Formula	Symmetry	Method	Remark	Bulk-to-shear modulus ratio	Speed of longitudinal sound waves [km s⁻¹]	Shear sound velocity [km s⁻¹]	Debye velocity [km s⁻¹]	Debye temperature [K]	Minimal lattice thermal conductivity (k_min) [W/mK]
Gd2Fe17N3	R-3m	r2SCAN	metallic, and in good metals electrons carry most of the heat	1.76	5.87	3.34	3.71	475	1.3
Pt₅Ni	C2/m	r2SCAN	metallic, and in good metals electrons carry most of the heat	3.20	4.25	2.00	2.25	273	0.76
spinel In₂MnO₄	-	r2SCAN+U	-	2.71	5.97	2.97	3.33	420	1.2
SrMgSnP₂O₈	P1̄	r2SCAN	-	1.54	4.27	2.52	2.79	339	0.86